Calculated properties

Within r2SCAN+rVV10, a surface O atom (bonded to 4 La; 0.9 Å below the adsorbate-free surface's top heavy atom) beside reacted SiMe3Cl (split into C3H9Si (on O) and Cl (on La)) on clean (0001) surface of hexagonal La₂O₃ (θ = 0.83 nm⁻²) (remark: other products may be lower) is found to have a d_min(O–La) of 2.27 Å and a longest O–La bond length of 2.64 Å.